First-principles data

| compound | space group | functional | result |
|---|---|---|---|
| Eu<sub>2</sub>H<sub>5</sub> | I4<sub>1</sub>/amd | r²SCAN | shortest Eu–H distance 2.36 angstrom; shortest H–H distance 2.47 angstrom |
| Y2Rh2Al3 | C2/m | r²SCAN | Y 4d partial density of states at the Fermi level per eV per Y atom 0.59; Rh 4d partial density of states at the Fermi level per eV per Rh atom 0.30; Al 3p partial density of states at the Fermi level per eV per Al atom 0.36 |
| Li3BN2 | P21/c | r2SCAN shifted to the HSE06 gap | n(0) 1.89; high-frequency dielectric constant 3.59; refractive index n (λ = 589 nm) 1.94; double refraction at long wavelengths 0.198; optical birefringence at 589 nm 0.216; V-number 30 |
| RbK2AgF4 | #63 | HSE | calculated bandgap 4.57 eV |
| YInS<sub>2</sub> | R3m | r2SCAN+rVV10 | m<sub>h</sub> (∥ ab) 0.60 m_e; hole eff. mass (c direction) 0.19 m_e |
| LaTiOsO<sub>6</sub> | P312 | r²SCAN | ⟨μ<sub>spin</sub>(Os)⟩ including induced moments 3 μ_B |
| Ca2CrRuO6 | C2/m | HSE | max. abs. magnetic moment per Cr atom (within atomic spheres) 2.34 μ_B; max. abs. magnetic moment per Ru atom (within atomic spheres) 1.58 μ_B; max. abs. magnetic moment per O atom (within atomic spheres) 0.12 μ_B |
| MgMnPt4Al2 | R-3m | r²SCAN | shortest Mn–Pt distance 2.66 angstrom; shortest Pt–Al distance 2.66 angstrom; shortest Mg–Pt distance 2.68 angstrom |
| CsMn<sub>4</sub>Cl<sub>9</sub> | I4<sub>1</sub>/a | r2SCAN+U+rVV10 | V<sub>zz</sub>(Cs) 0.41 ×10²¹ V/m²; EFG asymmetry (Cs) 0.02; absolute value of eQV_zz/h at the cesium nucleus 0.034 MHz; highest Cs NQR frequency 0.007 MHz; V<sub>zz</sub>(Mn) -1.26 ×10²¹ V/m²; EFG asymmetry (Mn) 0.77 |
| Ti<sub>4</sub>NbCo<sub>3</sub> | Pmmm | r²SCAN | elastic shear modulus 67.8 GPa; elastic modulus (E) 176 GPa; Poisson's ratio (μ) 0.29; density 6.72 g/cm³; bulk modulus (K) 142 GPa; universal anisotropy 0.03 |
| CaThV<sub>2</sub>O<sub>8</sub> | I-4m2 | r²SCAN | Th 6d PDOS per atom integrated over occupied states 1.3; Th 6d-band center vs. VBM (occupied states) -2.75 eV; Th 5f PDOS per atom integrated over occupied states 0.6; Th 5f-band center vs. VBM (occupied states) -1.67 eV; V 3d PDOS per atom integrated over occupied states 2.9; V 3d-band center vs. VBM (occupied states) -2.85 eV |
| NiCu<sub>2</sub>Au<sub>8</sub> | C2/m | r²SCAN | resistivity–mean free path product along the worst axis 12.8 ×10⁻¹⁶ Ω m² |